Computed values

Compound & Space group & Functional & Calculated band gap [eV] \\
\hline
NaBiO2 & C2/c & HSE06 hybrid DFT & 2.0 \\